SiHCl₃/N(CH₃)₂-covered tetragonal MoSi₂(112) (Si-terminated, 4.0 N(CH₃)₂/nm²), in-plane cell area 1.24 nm²
functional: rev-vdW-DF2
maximum Cl–Si bond distance in the adsorbate: 2.05 Å
length of the Si–H bond in the adsorbed state: 1.48 Å